Simulation summary

Crystal; Space group; Method; Result
ScRhInAl4; P4/mmm; r2SCAN; "elastic modulus c11 210 GPa; elastic modulus c12 44.7 GPa; elastic modulus c13 59.4 GPa; elastic modulus c33 195 GPa; elastic modulus c44 58.7 GPa; elastic modulus c66 50.3 GPa"
monoclinic Mg3PbLi2O6; C2/m; r2SCAN; "elastic modulus c44 80.6 GPa; elastic modulus c55 83.3 GPa; elastic modulus c66 95.1 GPa; elastic modulus c15 22.0 GPa; elastic modulus c25 -15.0 GPa; elastic modulus c35 7.4 GPa"
cubic HfCu3Te4; P-43m; r²SCAN+rVV10; "elastic modulus c11 60.5 GPa; elastic modulus c12 25.5 GPa; elastic modulus c44 18.6 GPa"
monoclinic AlCuSrS3; P21/m; r2SCAN; "elastic modulus c44 41.4 GPa; elastic modulus c55 40.5 GPa; elastic modulus c66 39.6 GPa; elastic modulus c15 -10.1 GPa; elastic modulus c25 2.3 GPa; elastic modulus c35 9.3 GPa"